When LaCuOS (P4/nmm) is calculated with PBE, the static dielectric constant ε0 is 24.9.
When rutile TiO2 (P42/mnm) (+0.5% biaxial strain in the (001) plane) is calculated with r2SCAN+D3(BJ), the static dielectric constant ε0 is 419.8. In experiments on unstrained TiO2 (rutile, P42/mnm), the static permittivity is 100 (ceramic).
When α-LiH2N (I-4) is calculated with r2SCAN+D4, the static dielectric constant ε0 is 6.2.
We ran PBE+D3(BJ) on AlCl3 (C2/m) (-1% uniaxial strain along [010]) and found that its static dielectric constant ε0 is 5.6.